We ran AMSET without the carriers' screening of phonons (r2SCAN's bands fitted to HSE06's, with spin-orbit coupling) on AgCuB2Se4 in I-4 (temperature: 900, bands: hse06, carriers: holes, doping: 19) and found that its μ_h (AMSET, 900 K) is 12 cm²/Vs, its hole drift mobility along the second-best axis at T = 900 K from AMSET is 14 cm²/Vs, its relative contribution of polar optical phonons to hole scattering in the pure crystal at 900 K is 91 %, its Fröhlich scattering rate for holes in the pristine material at 900 K is 119.8 per ps, its μ_h (p = 10¹⁹ cm⁻³, 900 K, AMSET) is 10 cm²/Vs and its σ (p = 10¹⁹ cm⁻³, 900 K, AMSET) is 16 S/cm.
We ran AMSET without the carriers' screening of phonons (r2SCAN's bands fitted to HSE06's, with spin-orbit coupling) on Y3Ag2AuTe6 in P31m (temperature: 900, bands: hse06, carriers: holes, doping: 19) and found that its μ_h (AMSET, 900 K) is 15 cm²/Vs, its hole drift mobility along the second-best axis at T = 900 K from AMSET is 13 cm²/Vs, its relative contribution of polar optical phonons to hole scattering in the pure crystal at 900 K is 96 %, its Fröhlich scattering rate for holes in the pristine material at 900 K is 214.4 per ps, its μ_h (p = 10¹⁹ cm⁻³, 900 K, AMSET) is 15 cm²/Vs and its σ (p = 10¹⁹ cm⁻³, 900 K, AMSET) is 23 S/cm.
We ran AMSET without the carriers' screening of phonons (r2SCAN's bands fitted to HSE06's, with spin-orbit coupling) on calcium antimonide in P3̄m1, No. 164 (temperature: 900, bands: hse06, carriers: holes, doping: 19) and found that its μ_h (AMSET, 900 K) is 10 cm²/Vs, its hole drift mobility along the second-best axis at T = 900 K from AMSET is 4 cm²/Vs, its relative contribution of polar optical phonons to hole scattering in the pure crystal at 900 K is 95 %, its Fröhlich scattering rate for holes in the pristine material at 900 K is 312.8 per ps, its μ_h (p = 10¹⁹ cm⁻³, 900 K, AMSET) is 9 cm²/Vs and its σ (p = 10¹⁹ cm⁻³, 900 K, AMSET) is 15 S/cm.
When Si₄₁C₃₉ in P4̄, No. 81 (temperature: 900, bands: hse06, carriers: holes, doping: 19) is calculated with AMSET without the carriers' screening of phonons (r2SCAN's bands fitted to HSE06's, with spin-orbit coupling), the μ_h (AMSET, 900 K) is 4 cm²/Vs, the hole drift mobility along the second-best axis at T = 900 K from AMSET is 3 cm²/Vs, the relative contribution of polar optical phonons to hole scattering in the pure crystal at 900 K is 69 %, the Fröhlich scattering rate for holes in the pristine material at 900 K is 108.0 per ps, the μ_h (p = 10¹⁹ cm⁻³, 900 K, AMSET) is 2 cm²/Vs and the σ (p = 10¹⁹ cm⁻³, 900 K, AMSET) is 4 S/cm.
When Cu2SiO3 in Cmc21 is calculated with AMSET without the carriers' screening of phonons (r2SCAN's bands fitted to HSE06's, with spin-orbit coupling), the μ_h (AMSET, 900 K) is 1 cm²/Vs, the maximum p-type power factor at 900 K from AMSET is 4.4 μW/(cm K²), the p-type Seebeck coefficient S (10¹⁹ cm⁻³, 900 K, AMSET) is 627 uV/K, the p-type zT_max at 900 K for an assumed κ_lat is 0.35, the hole drift mobility along the second-best axis at T = 900 K from AMSET is 0.0 cm²/Vs and the Fröhlich scattering rate for holes in the pristine material at 900 K is 755.5 per ps.
We ran AMSET without the carriers' screening of phonons (r2SCAN's bands fitted to HSE06's, with spin-orbit coupling) on CsYTe2 in R-3m (temperature: 900, bands: hse06, carriers: holes, doping: 19) and found that its μ_h (AMSET, 900 K) is 6 cm²/Vs, its hole drift mobility along the second-best axis at T = 900 K from AMSET is 8 cm²/Vs, its relative contribution of polar optical phonons to hole scattering in the pure crystal at 900 K is 96 %, its Fröhlich scattering rate for holes in the pristine material at 900 K is 465.8 per ps, its μ_h (p = 10¹⁹ cm⁻³, 900 K, AMSET) is 5 cm²/Vs and its σ (p = 10¹⁹ cm⁻³, 900 K, AMSET) is 9 S/cm.
We ran AMSET without the carriers' screening of phonons (r2SCAN's bands fitted to HSE06's, with spin-orbit coupling) on CdZnAs₄ in F222, No. 22 (temperature: 900, bands: hse06, carriers: holes, doping: 19) and found that its μ_h (AMSET, 900 K) is 19 cm²/Vs, its hole drift mobility along the second-best axis at T = 900 K from AMSET is 19 cm²/Vs, its relative contribution of polar optical phonons to hole scattering in the pure crystal at 900 K is 95 %, its Fröhlich scattering rate for holes in the pristine material at 900 K is 124.9 per ps, its μ_h (p = 10¹⁹ cm⁻³, 900 K, AMSET) is 17 cm²/Vs and its σ (p = 10¹⁹ cm⁻³, 900 K, AMSET) is 28 S/cm.
When ThIrSb in F4̄3m, No. 216 (temperature: 900, bands: hse06, carriers: holes, doping: 19) is calculated with AMSET without the carriers' screening of phonons (r2SCAN's bands fitted to HSE06's, with spin-orbit coupling), the μ_h (AMSET, 900 K) is 28 cm²/Vs, the hole drift mobility along the second-best axis at T = 900 K from AMSET is 28 cm²/Vs, the relative contribution of polar optical phonons to hole scattering in the pure crystal at 900 K is 87 %, the Fröhlich scattering rate for holes in the pristine material at 900 K is 79.8 per ps, the μ_h (p = 10¹⁹ cm⁻³, 900 K, AMSET) is 26 cm²/Vs and the σ (p = 10¹⁹ cm⁻³, 900 K, AMSET) is 41 S/cm.
When ZnAlSbTe in R3m, No. 160 is calculated with AMSET without the carriers' screening of phonons (r2SCAN's bands fitted to HSE06's, with spin-orbit coupling), the μ_h (AMSET, 900 K) is 39 cm²/Vs, the maximum p-type power factor at 900 K from AMSET is 22.5 μW/(cm K²), the p-type Seebeck coefficient S (10¹⁹ cm⁻³, 900 K, AMSET) is 400 uV/K, the p-type zT_max at 900 K for an assumed κ_lat is 1.07, the hole drift mobility along the second-best axis at T = 900 K from AMSET is 45 cm²/Vs and the Fröhlich scattering rate for holes in the pristine material at 900 K is 78.8 per ps.
When BaMg₂Bi₂ in P3̄m1, No. 164 (temperature: 900, bands: hse06, carriers: holes, doping: 19) is calculated with AMSET without the carriers' screening of phonons (r2SCAN's bands fitted to HSE06's, with spin-orbit coupling), the μ_h (AMSET, 900 K) is 36 cm²/Vs, the hole drift mobility along the second-best axis at T = 900 K from AMSET is 39 cm²/Vs, the relative contribution of polar optical phonons to hole scattering in the pure crystal at 900 K is 94 %, the Fröhlich scattering rate for holes in the pristine material at 900 K is 134.8 per ps, the μ_h (p = 10¹⁹ cm⁻³, 900 K, AMSET) is 33 cm²/Vs and the σ (p = 10¹⁹ cm⁻³, 900 K, AMSET) is 56 S/cm.
We ran AMSET, without screening, in r2SCAN with spin-orbit coupling on zinc antimonite in P4₂/mbc, No. 135 (temperature: 900, carriers: holes, doping: 19) and found that its μ_h (AMSET, 900 K) is 1 cm²/Vs, its p-type Seebeck coefficient S (10¹⁹ cm⁻³, 900 K, AMSET) is 610 uV/K and its maximum p-type power factor at 900 K from AMSET is 3.4 μW/(cm K²).
When anti-La2O3-type Mg₃Sb₂ (temperature: 900, bands: hse06, carriers: holes, doping: 19) is calculated with AMSET without the carriers' screening of phonons (r2SCAN's bands fitted to HSE06's, with spin-orbit coupling), the μ_h (AMSET, 900 K) is 18 cm²/Vs, the hole drift mobility along the second-best axis at T = 900 K from AMSET is 8 cm²/Vs, the relative contribution of polar optical phonons to hole scattering in the pure crystal at 900 K is 95 %, the Fröhlich scattering rate for holes in the pristine material at 900 K is 225.8 per ps, the μ_h (p = 10¹⁹ cm⁻³, 900 K, AMSET) is 17 cm²/Vs and the σ (p = 10¹⁹ cm⁻³, 900 K, AMSET) is 34 S/cm.